DFT results

| Formula | Space group | Functional | Bulk modulus [GPa] |
|---|---|---|---|
| Eu3CdO | No. 221 | r2SCAN meta-GGA | 47 |